Calculated properties

According to SevenNet-0 (machine-learned potential), Zr6N (P-31m) (remark: without LO-TO splitting) has a highest phonon wavenumber at q = 0 (without LO–TO splitting) of 446 cm⁻¹.

According to DFT-PBEsol, Si2CGe (Cmm2) (+2% uniaxial strain along [001]) has an electronic density of states near the Fermi level (within about 0.4 eV) of 0.082 states/eV per atom, a strain energy of 2.620 meV per atom and a uniaxial stress σ (positive in tension) of 3.008 GPa.

At the r2SCAN+SOC level, Cd3 Ga4 Pt1 Sr2 (P$\bar{4}$m2, no. 115) shows an enthalpy of formation of -0.43 eV atom⁻¹.

At the DFT-PBEsol level, Ga (Pm$\bar{3}$n, no. 223) (remark: doubtful: differences from other cells or methods may come from unequal k-meshes, smearings or other settings) shows an electronic density of states near the Fermi level (within about 0.2 eV) of 0.384 states/eV per atom.